Calculations on gaseous Ti(NCO)(NMe2)3⁻ (doublet, anion of: tris(dimethylamido)(isocyanato)titanium) with ωB97X-D3(BJ) yield a shortest centre–ligand Ti–N bond distance of 1.964 Å, a longest Ti–N distance from the central atom to a ligand of 2.071 Å, a smallest angle between two Ti–N bonds at the same Ti atom of 108 ° and a θ_max(N–Ti–N) of 112 °.